Relaxed structures from a DFT study of the reaction AsH2C(CH3)3(g) → AsHC(CH3)3* + H* (dissociative adsorption) at the two atoms of one dimer (bare As and bare As) on clean InAs(001)-β2(2×4)

They can include metastable forms and reference structures, such as a clean host or a free molecule. Learned potentials proposed many of the starting structures, and made any amorphous part.

A slab (As56H24In44), relaxed in r2SCAN+rVV10 with the first 56 atoms held:
124
Lattice="17.2042 0 0 0 17.2042 0 0 0 30" pbc="T T F"
H 0.987 0 6
H 3.314 0 6
H 7.615 0 6
H 9.589 0 6
H 11.916 0 6
H 16.217 0 6
H 3.314 4.301 6
H 5.288 4.301 6
H 7.615 4.301 6
H 11.916 4.301 6
H 13.89 4.301 6
H 16.217 4.301 6
H 0.987 8.602 6
H 3.314 8.602 6
H 7.615 8.602 6
H 9.589 8.602 6
H 11.916 8.602 6
H 16.217 8.602 6
H 3.314 12.903 6
H 5.288 12.903 6
H 7.615 12.903 6
H 11.916 12.903 6
H 13.89 12.903 6
H 16.217 12.903 6
As 2.15 0 6.994
As 6.452 0 6.994
As 10.753 0 6.994
As 15.054 0 6.994
As 2.15 4.301 6.994
As 6.452 4.301 6.994
As 10.753 4.301 6.994
As 15.054 4.301 6.994
As 2.15 8.602 6.994
As 6.452 8.602 6.994
As 10.753 8.602 6.994
As 15.054 8.602 6.994
As 2.15 12.903 6.994
As 6.452 12.903 6.994
As 10.753 12.903 6.994
As 15.054 12.903 6.994
In 2.15 2.15 8.514
In 6.452 2.15 8.514
In 10.753 2.15 8.514
In 15.054 2.15 8.514
In 2.15 6.452 8.514
In 6.452 6.452 8.514
In 10.753 6.452 8.514
In 15.054 6.452 8.514
In 2.15 10.753 8.514
In 6.452 10.753 8.514
In 10.753 10.753 8.514
In 15.054 10.753 8.514
In 2.15 15.054 8.514
In 6.452 15.054 8.514
In 10.753 15.054 8.514
In 15.054 15.054 8.514
As 12.895 2.108 9.97
As 4.325 2.179 10.026
As 0.049 2.254 9.964
As 8.621 2.254 10.02
As 8.621 6.347 10.023
As 4.326 6.422 10.029
As 12.895 10.71 9.97
As 4.325 10.781 10.026
As 0.049 10.856 9.964
As 8.621 10.856 10.02
As 8.621 14.949 10.023
As 4.326 15.024 10.028
As 12.97 6.444 10.138
As 17.192 6.414 10.128
As 12.97 15.046 10.138
As 17.192 15.016 10.128
In 8.698 0 11.36
In 8.697 8.602 11.36
In 4.382 0 11.461
In 16.979 0.124 11.471
In 4.382 8.602 11.461
In 16.979 8.726 11.471
In 13.326 0.074 11.56
In 13.162 4.179 11.6
In 4.433 4.299 11.634
In 13.325 8.676 11.561
In 13.163 12.781 11.6
In 4.434 12.901 11.634
In 17.137 4.229 11.699
In 8.673 4.298 11.705
In 17.136 12.831 11.698
In 8.674 12.9 11.705
As 2.094 0.008 12.839
As 6.566 0 12.848
As 10.944 -0.001 12.804
As 2.094 8.611 12.839
As 6.566 8.601 12.849
As 10.944 8.601 12.804
As 2.252 4.298 13.206
As 10.88 4.289 13.219
As 2.252 12.9 13.205
As 10.881 12.891 13.219
As 15.176 0.913 13.259
As 15.12 3.415 13.252
As 6.534 4.297 13.326
As 15.176 9.514 13.26
As 15.12 12.016 13.251
As 6.534 12.899 13.325
In 2.896 1.987 14.334
In 10.194 1.98 14.327
In 2.895 6.617 14.317
In 10.193 6.608 14.312
In 2.895 10.59 14.334
In 10.194 10.582 14.327
In 2.894 15.219 14.317
In 10.193 15.211 14.311
In 6.553 1.903 14.657
In 6.55 6.691 14.651
In 6.553 10.505 14.656
In 6.551 15.294 14.65
As 4.463 1.237 16.248
As 4.457 7.358 16.239
As 8.644 7.35 16.248
As 4.462 9.841 16.248
As 4.458 15.958 16.238
As 8.645 15.953 16.248
As 8.643 1.231 16.256
As 8.643 9.833 16.256

A slab (As57C4H35In44), relaxed in r2SCAN+rVV10 with the first 56 atoms held:
140
Lattice="17.2042 0 0 0 17.2042 0 0 0 30" pbc="T T F"
H 0.987 0 6
H 3.314 0 6
H 7.615 0 6
H 9.589 0 6
H 11.916 0 6
H 16.217 0 6
H 3.314 4.301 6
H 5.288 4.301 6
H 7.615 4.301 6
H 11.916 4.301 6
H 13.89 4.301 6
H 16.217 4.301 6
H 0.987 8.602 6
H 3.314 8.602 6
H 7.615 8.602 6
H 9.589 8.602 6
H 11.916 8.602 6
H 16.217 8.602 6
H 3.314 12.903 6
H 5.288 12.903 6
H 7.615 12.903 6
H 11.916 12.903 6
H 13.89 12.903 6
H 16.217 12.903 6
As 2.15 0 6.994
As 6.452 0 6.994
As 10.753 0 6.994
As 15.054 0 6.994
As 2.15 4.301 6.994
As 6.452 4.301 6.994
As 10.753 4.301 6.994
As 15.054 4.301 6.994
As 2.15 8.602 6.994
As 6.452 8.602 6.994
As 10.753 8.602 6.994
As 15.054 8.602 6.994
As 2.15 12.903 6.994
As 6.452 12.903 6.994
As 10.753 12.903 6.994
As 15.054 12.903 6.994
In 2.15 2.15 8.514
In 6.452 2.15 8.514
In 10.753 2.15 8.514
In 15.054 2.15 8.514
In 2.15 6.452 8.514
In 6.452 6.452 8.514
In 10.753 6.452 8.514
In 15.054 6.452 8.514
In 2.15 10.753 8.514
In 6.452 10.753 8.514
In 10.753 10.753 8.514
In 15.054 10.753 8.514
In 2.15 15.054 8.514
In 6.452 15.054 8.514
In 10.753 15.054 8.514
In 15.054 15.054 8.514
As 12.897 2.109 9.969
As 4.325 2.181 10.027
As 0.048 2.257 9.966
As 8.619 2.258 10.018
As 8.619 6.343 10.018
As 4.325 6.423 10.03
As 12.897 10.72 9.967
As 4.325 10.777 10.028
As 8.619 10.849 10.019
As 0.049 10.86 9.963
As 8.621 14.947 10.022
As 4.326 15.023 10.029
As 12.969 6.442 10.139
As 17.193 6.41 10.126
As 12.972 15.048 10.139
As 17.191 15.019 10.132
In 8.697 0.002 11.35
In 8.695 8.592 11.36
In 4.385 0.001 11.46
In 16.978 0.129 11.476
In 4.388 8.601 11.469
In 16.995 8.723 11.458
In 13.327 0.077 11.562
In 13.134 4.173 11.608
In 4.439 4.301 11.637
In 13.293 8.685 11.556
In 13.161 12.785 11.602
In 4.439 12.9 11.634
In 17.138 4.23 11.703
In 8.666 4.303 11.707
In 17.141 12.832 11.702
In 8.675 12.895 11.699
As 2.095 0.009 12.839
As 6.569 0 12.847
As 2.095 8.608 12.846
As 10.925 8.593 12.79
As 10.945 17.192 12.794
As 6.572 8.597 12.857
As 2.254 4.3 13.209
As 10.862 4.282 13.199
As 15.179 9.51 13.228
As 2.256 12.901 13.206
As 10.883 12.891 13.218
As 15.173 0.922 13.266
As 15.113 3.426 13.252
As 6.535 4.305 13.333
As 15.121 12.012 13.254
As 6.539 12.897 13.327
In 2.901 1.989 14.332
In 10.205 1.975 14.306
In 2.91 6.615 14.32
In 2.902 10.591 14.334
In 10.187 10.579 14.307
In 2.898 15.221 14.315
In 10.191 15.208 14.306
In 10.437 6.613 14.447
In 6.56 1.909 14.649
H 14.093 6.899 14.568
In 6.554 15.294 14.647
In 6.591 6.698 14.671
In 6.56 10.503 14.661
As 13.02 6.63 15.597
H 13.351 9.624 15.647
As 4.47 1.239 16.244
As 8.656 1.235 16.242
H 13.605 5.358 16.156
As 4.469 7.356 16.238
As 4.465 9.841 16.249
As 4.461 15.96 16.237
As 8.649 15.957 16.244
As 8.677 7.34 16.25
H 15.494 8.344 16.25
As 8.656 9.827 16.254
H 11.845 9.254 16.532
C 12.936 9.289 16.602
C 13.503 7.936 17.022
C 15.018 7.995 17.169
H 15.437 7.023 17.436
H 13.192 10.038 17.358
H 15.272 8.7 17.968
H 11.749 7.363 18.187
C 12.832 7.45 18.302
H 13.227 6.484 18.626
H 13.023 8.172 19.101

A slab (As57C4H35In44), relaxed in r2SCAN+rVV10 with the first 56 atoms held:
140
Lattice="17.2042 0 0 0 17.2042 0 0 0 30" pbc="T T F"
H 0.987 0 6
H 3.314 0 6
H 7.615 0 6
H 9.589 0 6
H 11.916 0 6
H 16.217 0 6
H 3.314 4.301 6
H 5.288 4.301 6
H 7.615 4.301 6
H 11.916 4.301 6
H 13.89 4.301 6
H 16.217 4.301 6
H 0.987 8.602 6
H 3.314 8.602 6
H 7.615 8.602 6
H 9.589 8.602 6
H 11.916 8.602 6
H 16.217 8.602 6
H 3.314 12.903 6
H 5.288 12.903 6
H 7.615 12.903 6
H 11.916 12.903 6
H 13.89 12.903 6
H 16.217 12.903 6
As 2.15 0 6.994
As 6.452 0 6.994
As 10.753 0 6.994
As 15.054 0 6.994
As 2.15 4.301 6.994
As 6.452 4.301 6.994
As 10.753 4.301 6.994
As 15.054 4.301 6.994
As 2.15 8.602 6.994
As 6.452 8.602 6.994
As 10.753 8.602 6.994
As 15.054 8.602 6.994
As 2.15 12.903 6.994
As 6.452 12.903 6.994
As 10.753 12.903 6.994
As 15.054 12.903 6.994
In 2.15 2.15 8.514
In 6.452 2.15 8.514
In 10.753 2.15 8.514
In 15.054 2.15 8.514
In 2.15 6.452 8.514
In 6.452 6.452 8.514
In 10.753 6.452 8.514
In 15.054 6.452 8.514
In 2.15 10.753 8.514
In 6.452 10.753 8.514
In 10.753 10.753 8.514
In 15.054 10.753 8.514
In 2.15 15.054 8.514
In 6.452 15.054 8.514
In 10.753 15.054 8.514
In 15.054 15.054 8.514
As 12.896 2.111 9.97
As 4.325 2.176 10.025
As 0.048 2.253 9.964
As 8.62 2.255 10.02
As 4.325 6.42 10.028
As 8.622 6.363 10.028
As 12.896 10.712 9.976
As 4.325 10.779 10.026
As 0.049 10.855 9.96
As 8.62 10.859 10.018
As 8.621 14.939 10.026
As 4.325 15.021 10.028
As 12.971 6.445 10.138
As 17.191 6.409 10.127
As 12.97 15.047 10.137
As 17.193 15.023 10.125
In 8.696 17.2 11.349
In 8.707 8.62 11.376
In 16.979 0.127 11.474
In 4.388 8.6 11.461
In 16.991 8.722 11.46
In 4.384 17.202 11.46
In 13.325 0.076 11.558
In 13.16 4.181 11.599
In 4.436 4.296 11.631
In 13.298 8.674 11.572
In 13.13 12.787 11.611
In 4.442 12.899 11.634
In 17.135 4.225 11.7
In 8.674 4.305 11.698
In 17.159 12.836 11.683
In 8.677 12.888 11.717
As 2.095 0.006 12.839
As 10.943 0.006 12.794
As 2.094 8.606 12.834
As 10.934 8.619 12.822
As 6.568 17.199 12.846
As 6.566 8.598 12.854
As 2.252 4.293 13.202
As 10.88 4.291 13.218
As 15.186 9.525 13.237
As 15.135 12.031 13.221
As 2.256 12.899 13.203
As 10.869 12.878 13.227
As 15.173 0.913 13.261
As 15.118 3.415 13.254
As 6.534 4.295 13.324
As 6.534 12.889 13.332
In 2.899 1.985 14.332
In 10.191 1.982 14.319
In 2.889 6.611 14.312
In 10.167 6.608 14.295
In 2.884 10.586 14.332
In 2.899 15.217 14.314
In 10.209 15.209 14.293
In 10.402 10.565 14.504
In 6.557 15.286 14.644
In 6.556 1.901 14.65
In 6.539 6.688 14.655
In 6.546 10.494 14.668
H 13.857 7.977 15.539
H 13.956 11.149 15.581
H 12.188 7.661 16.059
As 4.467 1.235 16.245
As 8.647 1.225 16.25
As 8.632 7.348 16.249
As 4.439 7.353 16.239
As 4.435 9.838 16.249
As 12.655 10.659 16.168
As 8.658 15.946 16.233
As 4.464 15.956 16.234
As 8.601 9.834 16.261
C 13.204 7.87 16.408
H 13.54 7.005 16.987
H 15.352 9.458 17.016
H 12.506 11.718 17.234
C 13.223 9.112 17.294
C 14.626 9.377 17.827
H 11.193 8.839 18.048
C 12.209 8.98 18.425
H 14.667 10.29 18.424
H 14.928 8.544 18.47
H 12.463 8.105 19.031
H 12.215 9.854 19.079

A slab (As57C4H35In44), relaxed in r2SCAN+rVV10 with the first 56 atoms held:
140
Lattice="17.2042 0 0 0 17.2042 0 0 0 30" pbc="T T F"
H 0.987 0 6
H 3.314 0 6
H 7.615 0 6
H 9.589 0 6
H 11.916 0 6
H 16.217 0 6
H 3.314 4.301 6
H 5.288 4.301 6
H 7.615 4.301 6
H 11.916 4.301 6
H 13.89 4.301 6
H 16.217 4.301 6
H 0.987 8.602 6
H 3.314 8.602 6
H 7.615 8.602 6
H 9.589 8.602 6
H 11.916 8.602 6
H 16.217 8.602 6
H 3.314 12.903 6
H 5.288 12.903 6
H 7.615 12.903 6
H 11.916 12.903 6
H 13.89 12.903 6
H 16.217 12.903 6
As 2.15 0 6.994
As 6.452 0 6.994
As 10.753 0 6.994
As 15.054 0 6.994
As 2.15 4.301 6.994
As 6.452 4.301 6.994
As 10.753 4.301 6.994
As 15.054 4.301 6.994
As 2.15 8.602 6.994
As 6.452 8.602 6.994
As 10.753 8.602 6.994
As 15.054 8.602 6.994
As 2.15 12.903 6.994
As 6.452 12.903 6.994
As 10.753 12.903 6.994
As 15.054 12.903 6.994
In 2.15 2.15 8.514
In 6.452 2.15 8.514
In 10.753 2.15 8.514
In 15.054 2.15 8.514
In 2.15 6.452 8.514
In 6.452 6.452 8.514
In 10.753 6.452 8.514
In 15.054 6.452 8.514
In 2.15 10.753 8.514
In 6.452 10.753 8.514
In 10.753 10.753 8.514
In 15.054 10.753 8.514
In 2.15 15.054 8.514
In 6.452 15.054 8.514
In 10.753 15.054 8.514
In 15.054 15.054 8.514
As 12.896 2.111 9.97
As 4.325 2.179 10.027
As 0.049 2.25 9.965
As 8.621 2.261 10.019
As 4.326 6.42 10.029
As 8.622 6.364 10.028
As 12.896 10.71 9.974
As 4.325 10.778 10.027
As 0.049 10.854 9.963
As 8.619 10.855 10.016
As 8.62 14.946 10.023
As 4.325 15.023 10.029
As 12.971 6.44 10.135
As 17.192 6.407 10.127
As 12.971 15.045 10.136
As 17.191 15.015 10.129
In 8.694 0.002 11.347
In 8.708 8.618 11.38
In 4.382 -0.001 11.46
In 16.98 0.122 11.473
In 4.389 8.6 11.463
In 16.989 8.719 11.463
In 13.329 0.074 11.554
In 13.161 4.178 11.602
In 4.438 4.298 11.635
In 13.306 8.668 11.563
In 13.135 12.784 11.608
In 4.434 12.9 11.633
In 17.137 4.223 11.7
In 8.677 4.31 11.701
In 17.143 12.828 11.696
In 8.664 12.891 11.703
As 2.095 0.007 12.841
As 6.569 -0.001 12.846
As 10.944 0.017 12.787
As 2.097 8.605 12.836
As 10.945 8.615 12.817
As 6.568 8.601 12.855
As 2.255 4.295 13.205
As 10.881 4.3 13.222
As 15.181 9.505 13.243
As 15.119 12.01 13.238
As 2.251 12.897 13.207
As 10.858 12.891 13.197
As 15.175 0.909 13.261
As 15.12 3.412 13.255
As 6.539 4.3 13.329
As 6.53 12.892 13.327
In 2.901 1.986 14.332
In 10.195 1.989 14.32
In 2.898 6.612 14.316
In 10.187 6.62 14.316
In 2.892 10.584 14.333
In 2.902 15.216 14.313
In 10.209 15.218 14.277
In 10.416 10.579 14.469
In 6.561 15.287 14.64
In 6.56 1.904 14.651
In 6.557 6.695 14.66
In 6.556 10.501 14.665
H 12.642 13.597 15.705
H 14.06 10.451 15.916
As 4.471 1.235 16.244
As 4.452 7.356 16.241
As 4.448 9.84 16.248
As 8.625 9.859 16.246
As 12.603 10.661 16.243
As 8.666 15.943 16.227
As 4.469 15.956 16.232
As 8.652 1.222 16.25
As 8.648 7.375 16.258
H 14.269 13.207 16.261
C 13.25 13.41 16.594
H 10.604 12.799 17.008
H 13.26 14.323 17.197
H 12.455 9.569 17.274
C 12.68 12.265 17.425
C 11.25 12.572 17.861
H 14.586 11.716 18.326
H 10.801 11.743 18.412
H 11.253 13.451 18.514
C 13.569 11.974 18.628
H 13.171 11.16 19.236
H 13.624 12.868 19.258

A slab (As57C4H35In44), relaxed in r2SCAN+rVV10 with the first 56 atoms held:
140
Lattice="17.2042 0 0 0 17.2042 0 0 0 30" pbc="T T F"
H 0.987 0 6
H 3.314 0 6
H 7.615 0 6
H 9.589 0 6
H 11.916 0 6
H 16.217 0 6
H 3.314 4.301 6
H 5.288 4.301 6
H 7.615 4.301 6
H 11.916 4.301 6
H 13.89 4.301 6
H 16.217 4.301 6
H 0.987 8.602 6
H 3.314 8.602 6
H 7.615 8.602 6
H 9.589 8.602 6
H 11.916 8.602 6
H 16.217 8.602 6
H 3.314 12.903 6
H 5.288 12.903 6
H 7.615 12.903 6
H 11.916 12.903 6
H 13.89 12.903 6
H 16.217 12.903 6
As 2.15 0 6.994
As 6.452 0 6.994
As 10.753 0 6.994
As 15.054 0 6.994
As 2.15 4.301 6.994
As 6.452 4.301 6.994
As 10.753 4.301 6.994
As 15.054 4.301 6.994
As 2.15 8.602 6.994
As 6.452 8.602 6.994
As 10.753 8.602 6.994
As 15.054 8.602 6.994
As 2.15 12.903 6.994
As 6.452 12.903 6.994
As 10.753 12.903 6.994
As 15.054 12.903 6.994
In 2.15 2.15 8.514
In 6.452 2.15 8.514
In 10.753 2.15 8.514
In 15.054 2.15 8.514
In 2.15 6.452 8.514
In 6.452 6.452 8.514
In 10.753 6.452 8.514
In 15.054 6.452 8.514
In 2.15 10.753 8.514
In 6.452 10.753 8.514
In 10.753 10.753 8.514
In 15.054 10.753 8.514
In 2.15 15.054 8.514
In 6.452 15.054 8.514
In 10.753 15.054 8.514
In 15.054 15.054 8.514
As 12.899 2.09 9.957
As 4.317 2.16 10.009
As 8.618 2.249 10.011
As 0.049 2.254 9.963
As 4.328 6.441 10.032
As 8.624 6.37 10.032
As 12.888 10.689 9.985
As 4.333 10.758 10.041
As 8.625 10.845 10.035
As 0.048 10.856 9.965
As 4.32 15.035 10.017
As 8.621 14.957 10.017
As 17.192 6.411 10.129
As 12.964 6.462 10.146
As 17.192 15.015 10.128
As 12.973 15.052 10.128
In 8.702 0.003 11.362
In 8.727 8.607 11.407
In 16.978 0.123 11.469
In 4.454 8.594 11.512
In 16.969 8.724 11.469
In 4.38 17.202 11.466
In 13.323 0.071 11.566
In 13.181 4.17 11.553
In 4.399 4.287 11.588
In 13.26 8.675 11.631
In 13.18 12.789 11.571
In 4.414 12.911 11.603
In 17.133 4.226 11.701
In 8.66 4.297 11.681
In 17.132 12.831 11.7
In 8.671 12.913 11.694
As 2.093 0.007 12.843
As 6.567 0.007 12.844
As 10.945 -0.001 12.805
As 2.11 8.61 12.819
As 6.633 8.565 12.954
As 10.894 8.619 12.989
As 10.918 4.258 13.117
As 15.111 3.416 13.24
As 2.248 4.297 13.203
As 2.249 12.904 13.201
As 10.907 12.964 13.173
As 15.177 0.914 13.258
As 6.484 4.271 13.252
As 15.175 9.517 13.267
As 15.113 12.02 13.25
As 6.506 12.945 13.277
In 2.899 1.988 14.333
In 10.21 2.008 14.288
In 10.197 6.474 14.327
In 2.889 6.619 14.308
In 2.88 10.59 14.326
In 2.9 15.217 14.317
In 10.18 15.229 14.332
In 10.189 10.748 14.377
In 6.546 1.927 14.63
In 6.5 10.586 14.632
In 6.527 6.573 14.688
In 6.558 15.308 14.651
As 4.471 1.239 16.243
As 8.644 1.347 16.22
H 8.608 4.897 16.248
As 4.443 7.369 16.24
As 4.449 9.849 16.246
As 4.464 15.959 16.24
As 8.64 16.05 16.241
As 8.621 6.425 16.35
As 8.559 10.392 16.32
H 6.801 12.758 16.942
As 8.33 12.768 16.912
H 10.292 11.354 18.792
H 10.652 13.091 18.774
C 8.53 12.625 18.919
H 7.885 10.553 19.109
H 8.788 14.784 19.099
C 9.998 12.325 19.199
H 7.108 14.25 19.231
H 6.578 11.735 19.272
C 7.63 11.542 19.495
C 8.141 13.991 19.477
H 10.17 12.299 20.28
H 7.745 11.514 20.584
H 8.229 13.973 20.568

A slab (As57C4H35In44), relaxed in r2SCAN+rVV10 with the first 56 atoms held:
140
Lattice="17.2042 0 0 0 17.2042 0 0 0 30" pbc="T T F"
H 0.987 0 6
H 3.314 0 6
H 7.615 0 6
H 9.589 0 6
H 11.916 0 6
H 16.217 0 6
H 3.314 4.301 6
H 5.288 4.301 6
H 7.615 4.301 6
H 11.916 4.301 6
H 13.89 4.301 6
H 16.217 4.301 6
H 0.987 8.602 6
H 3.314 8.602 6
H 7.615 8.602 6
H 9.589 8.602 6
H 11.916 8.602 6
H 16.217 8.602 6
H 3.314 12.903 6
H 5.288 12.903 6
H 7.615 12.903 6
H 11.916 12.903 6
H 13.89 12.903 6
H 16.217 12.903 6
As 2.15 0 6.994
As 6.452 0 6.994
As 10.753 0 6.994
As 15.054 0 6.994
As 2.15 4.301 6.994
As 6.452 4.301 6.994
As 10.753 4.301 6.994
As 15.054 4.301 6.994
As 2.15 8.602 6.994
As 6.452 8.602 6.994
As 10.753 8.602 6.994
As 15.054 8.602 6.994
As 2.15 12.903 6.994
As 6.452 12.903 6.994
As 10.753 12.903 6.994
As 15.054 12.903 6.994
In 2.15 2.15 8.514
In 6.452 2.15 8.514
In 10.753 2.15 8.514
In 15.054 2.15 8.514
In 2.15 6.452 8.514
In 6.452 6.452 8.514
In 10.753 6.452 8.514
In 15.054 6.452 8.514
In 2.15 10.753 8.514
In 6.452 10.753 8.514
In 10.753 10.753 8.514
In 15.054 10.753 8.514
In 2.15 15.054 8.514
In 6.452 15.054 8.514
In 10.753 15.054 8.514
In 15.054 15.054 8.514
As 12.899 2.086 9.957
As 4.317 2.163 10.009
As 8.618 2.246 10.011
As 0.049 2.256 9.963
As 4.33 6.449 10.035
As 8.623 6.366 10.031
As 12.889 10.687 9.984
As 4.333 10.759 10.042
As 8.624 10.844 10.036
As 0.048 10.857 9.965
As 4.32 15.038 10.017
As 8.62 14.955 10.017
As 17.192 6.411 10.129
As 12.966 6.457 10.144
As 12.973 15.05 10.129
As 17.192 15.015 10.127
In 8.699 0 11.364
In 8.719 8.602 11.405
In 4.379 0.001 11.466
In 16.976 0.124 11.467
In 4.466 8.6 11.522
In 16.973 8.724 11.468
In 13.321 0.068 11.568
In 13.181 4.166 11.552
In 4.4 4.292 11.586
In 13.269 8.67 11.624
In 13.178 12.786 11.572
In 4.411 12.912 11.602
In 17.133 4.227 11.701
In 8.659 4.294 11.681
In 17.13 12.832 11.699
In 8.674 12.912 11.696
As 2.09 0.012 12.839
As 6.565 0.01 12.845
As 2.113 8.611 12.816
As 10.943 17.193 12.807
As 6.642 8.593 12.976
As 10.9 8.592 12.968
As 10.918 4.247 13.116
As 15.111 3.415 13.24
As 2.248 4.302 13.201
As 15.113 12.018 13.25
As 2.245 12.908 13.2
As 10.908 12.954 13.177
As 15.176 0.913 13.258
As 6.483 4.276 13.252
As 15.177 9.515 13.266
As 6.503 12.952 13.277
In 2.896 1.993 14.33
In 10.207 1.998 14.288
In 10.198 6.462 14.326
In 2.892 6.622 14.309
In 2.879 10.593 14.321
In 10.186 10.714 14.341
In 2.894 15.223 14.315
In 10.173 15.218 14.334
In 6.544 1.931 14.63
In 6.55 15.308 14.649
In 6.53 6.581 14.687
In 6.513 10.619 14.662
As 4.467 1.244 16.24
As 8.641 1.343 16.221
H 8.603 4.893 16.245
As 4.446 7.373 16.241
As 4.444 9.853 16.244
As 4.457 15.965 16.238
As 8.627 16.045 16.237
As 8.624 6.421 16.35
As 8.596 10.381 16.323
As 8.602 12.754 16.956
H 11.487 13.411 17.373
H 11.402 11.642 17.489
H 7.3 12.658 17.742
C 11.244 12.576 18.036
C 9.821 12.678 18.572
H 9.863 14.857 18.698
H 11.957 12.594 18.867
H 9.627 10.545 18.976
C 9.622 13.993 19.319
C 9.498 11.503 19.482
H 8.595 14.105 19.672
H 8.475 11.555 19.857
H 10.28 14.012 20.195
H 10.175 11.517 20.344
